Computed values

compound, symmetry, system, theory, remark, formation enthalpy [eV]
CoCu3In6, P3m1, "neutral Co interstitial, 30-atom supercell, referenced to the pure elements", GGA-PBEsol, -, 0.84
Fe2Nb2Y, I4/mmm, "neutral vacancy on the Fe sublattice, 25-atom supercell, referenced to the pure elements", GGA-PBEsol, -, 2.42
BiPt2Y2, P4/mbm, "neutral Pt-on-Y antisite, 30-atom supercell, referenced to the pure elements", rev-vdW-DF2, doubtful: it includes the strain energy of another functional's geometry, 2.98
Mg3ZrCu4, R-3m, "neutral Zr-on-Mg antisite (14-fold site), 32-atom cell, from the pure elements", HSE06 hybrid DFT, doubtful: it includes the strain energy of another functional's geometry, 0.34
H6IrMgNa, F-43m, "neutral vacancy on the H sublattice, 36-atom supercell, referenced to the pure elements", DFT-LDA, doubtful: it includes the strain energy of another functional's geometry, 1.85
C2N2TaZr3, R-3m, "neutral vacancy on the C sublattice, 32-atom supercell, referenced to the pure elements", r²SCAN+SOC, -, 1.41
Al3As6BIn2, Cm, "neutral Al-on-In antisite (site 2 of 2), 36-atom supercell, referenced to the pure elements", DFT-LDA, doubtful: it includes the strain energy of another functional's geometry, -0.53
MgZnGa4O8, R3m, "neutral O vacancy (next to 3 Ga and 1 Mg), 28-atom cell, from the pure elements", r²SCAN+rVV10, -, 5.36
HK, Fm-3m, "neutral vacancy on the K sublattice, 32-atom host supercell, K-rich regime", r2SCAN meta-GGA, -, 3.50
ordered GaAs0.375Sb0.625, Pm, "neutral vacancy on the Sb sublattice (site 1 of 5), 32-atom supercell, referenced to the pure elements", GGA-PBEsol, doubtful: a label or description may not fit the structure that was computed, 2.35
Cd3S2Te, Cm, "neutral vacancy on the S sublattice (site 1 of 4), 36-atom supercell, referenced to the pure elements", rev-vdW-DF2, doubtful: it includes the strain energy of another functional's geometry, 2.65
VIr7, Fm-3m, "neutral N interstitial, 32-atom cell, Ir-rich", HSE06 hybrid DFT, doubtful: it includes the strain energy of another functional's geometry, 1.97
Ta4Ga2N, Pbam, "neutral N vacancy, 28-atom cell, from the pure elements", PET-OMat-S (machine-learned potential), -, 3.32
ZrTi7C4, Pm, "neutral C vacancy (site 2 of 3), 36-atom cell, from the pure elements", HSE06 hybrid DFT, doubtful: it includes the strain energy of another functional's geometry, 3.21
Ti4NbCN4, I4/mmm, "neutral Ti-on-Nb antisite, 50-atom cell, from the pure elements", HSE06 hybrid DFT, doubtful: it includes the strain energy of another functional's geometry, -1.19
Ca4InZn3, I4/mmm, "neutral vacancy on the Ca sublattice, 32-atom supercell, referenced to the pure elements", HSE06 hybrid DFT, doubtful: it includes the strain energy of another functional's geometry, 1.47
Co4IrNb, F-43m, "neutral vacancy on the Co sublattice, 24-atom supercell, referenced to the pure elements", GGA-PBEsol, -, 1.18
LiMn2Se6Zr, P-3m1, "neutral Zr interstitial, 30-atom supercell, referenced to the pure elements", HSE06 hybrid DFT, doubtful: it includes the strain energy of another functional's geometry, -3.85
BaCaGe2Rh2, P4mm, "neutral Ge-on-Rh antisite, 24-atom supercell, referenced to the pure elements", r2SCAN meta-GGA, -, 2.26
Mg4IrRhSn2, P-6m2, "neutral Rh-on-Ir antisite, 32-atom cell, from the pure elements", HSE06 hybrid DFT, doubtful: it includes the strain energy of another functional's geometry, -0.29
FKNb2O6Sr, Immm, "neutral vacancy on the Nb sublattice, 44-atom supercell, referenced to the pure elements", r2SCAN meta-GGA, -, 13.67
SrLa3Al8, Cm, "neutral La-on-Al antisite (site 1 of 4), 36-atom cell, from the pure elements", HSE06 hybrid DFT, doubtful: it includes the strain energy of another functional's geometry, 1.77
GaLa2Rh3Si4, P-4m2, "neutral vacancy on the Rh sublattice (5-fold site), 30-atom supercell, referenced to the pure elements", HSE06 hybrid DFT, doubtful: it includes the strain energy of another functional's geometry, 2.71
AuPd6Sn12, R-3, "neutral Au interstitial, 38-atom supercell, referenced to the pure elements", r2SCAN meta-GGA, -, -1.36
MgZnSSe, P63mc, "neutral Mg-on-Zn antisite, 32-atom cell, from the pure elements", HSE06 hybrid DFT, doubtful: it includes the strain energy of another functional's geometry, -1.04
Pd7In3, C2/m, "neutral Pd vacancy (site 2 of 4), 30-atom cell, Pd-rich", MS1, doubtful: it includes the strain energy of another functional's geometry, 1.13
At2Cl2Cs2Pb, I4/mmm, "neutral vacancy on the Cs sublattice, 35-atom supercell, referenced to the pure elements", GGA-PBEsol, -, 3.90
Y8IrZn2, P-1, "neutral Ir interstitial, 33-atom cell, from the pure elements", BEEF-vdW, doubtful: it includes the strain energy of another functional's geometry, -1.16
ordered CdS0.25Se0.75, Pmm2, "neutral F interstitial, 32-atom supercell, referenced to the pure elements", r²SCAN+SOC, doubtful: it includes the strain energy of another functional's geometry, -1.86
CoNi2Pt, P4/mmm, "neutral vacancy on the Pt sublattice, 32-atom supercell, referenced to the pure elements", SevenNet-0 (machine-learned potential), -, 1.96
C4HfTa4V, P2/m, "neutral vacancy on the Ta sublattice (site 1 of 2), 30-atom supercell, referenced to the pure elements", HSE06 hybrid DFT, doubtful: it includes the strain energy of another functional's geometry, 6.07
I4In2RbTl, P2/m, "neutral In-on-Tl antisite, 32-atom supercell, referenced to the pure elements", MACE-MPA-0 (machine-learned potential), -, 0.42